At the r2SCAN+D4, averaged at 300 K level, LiGe2BrCl2 (P-3m1) shows an average effective mass of holes of 0.65 m_e.
At the r2SCAN+rVV10, averaged at 300 K level, AlNaS2 (R-3m) shows an average effective mass of holes of 1.17 m_e.
At the r2SCAN+rVV10, averaged at 300 K level, Ge3Ir2Te3 (R-3) shows an average effective mass of holes of 0.12 m_e.
At the a calculation of effective masses (r2SCAN on HSE06+D3's structure, without spin-orbit coupling) level, InCuP2Se6 (R3) shows an average effective mass of holes of 1.09 m_e, a DOS effective mass of electrons mde of 0.39 m_e, a lightest principal electron mass of 0.16 m_e, a maximum directional electron effective mass of 1.81 m_e, an energy separation to the next conduction band at the CBM of 1.03 eV and a valence-band DOS effective mass of 2.11 m_e.